- (11-20)-oriented HgZn2S2Se surface [R3m, rhombohedral], 7.9 Å thick layer: vdW-DF3-opt1 EA 4.48 eV
- (11-20)-oriented K3Cl2I surface [P-3m1, trigonal], 4.6 Å thick layer: DFT-LDA EA 1.93 eV